Crystal  Symmetry  Theory  Remark  Magnetic moment per atom [Bohr magnetons per atom]
LiIr2Si  Fm-3m  r2SCAN meta-GGA  -  0.00
MnSe2O5  C2/c  r²SCAN+U  -  0.00
HfMo2  Fd-3m  r2SCAN meta-GGA  -  0.00
SiTe  Cmcm  r²SCAN+rVV10  -  0.00
AsTe5  P-3m1  r²SCAN+rVV10  -  0.00
Ca2OsH6  Fm-3m  r2SCAN meta-GGA  -  0.00
Y5Ni2As  I4/mcm  r2SCAN meta-GGA  -  0.00
In5Se6  C2/m  r²SCAN+rVV10  -  0.00
Al2SnO5  Pnnm  r2SCAN meta-GGA  -  0.00
ordered Ta0.5Nb0.5O2  C2/m  r2SCAN meta-GGA  -  0.00
Pd3Pb2S2  R-3m  r2SCAN meta-GGA  -  0.00
Y3RuIn  Pm-3m  r2SCAN meta-GGA  -  0.00
Sr2Bi  I4/mmm  rev-vdW-DF2  -  0.00
defect chalcopyrite ZnAl2Te4  -  r²SCAN+rVV10  -  0.00
CoScCl  P-3m1  r²SCAN+rVV10  the magnetic order is undecided  0.36
Pb2Ti4O9F2  C2/m  r²SCAN+rVV10  -  0.00
TiIrGe  Ima2  r2SCAN meta-GGA  the magnetic order is undecided  0.17
ordered Mg0.5Cd0.5Te0.75Se0.25  Cm  r²SCAN+rVV10  -  0.00
Sr3Cr2O6  I4/mmm  r²SCAN+U  the magnetic order is undecided  0.00
Ce2Rh4Pt2B  I4/mmm  r2SCAN meta-GGA  -  0.00
Nd5Co2O12  C2/m  HSE06 hybrid DFT  4f moments left out  0.00
BiFeO4  I41md  r²SCAN+U  -  0.00
CdP4  P21/c  r2SCAN meta-GGA  -  0.00
V6NiGa  Pm-3  r2SCAN meta-GGA  -  0.35
HgCd2Te3  Cc  HSE06 hybrid DFT  -  0.00
La2NiRhO6  P21/c  r²SCAN+U  -  0.00
CuCd2GaSe4  I-42m  r2SCAN meta-GGA  -  0.00
CrNbO4  I41md  r²SCAN+U  -  0.00
Ag2MnSiSe4  Pc  HSE06 hybrid DFT  -  0.00
CoPt3O6  Cmmm  r²SCAN+U  -  0.00
MgWN2  P63/mmc  r2SCAN meta-GGA  -  0.00
Cd2ZnTe2Se  P3m1  r²SCAN+rVV10  -  0.00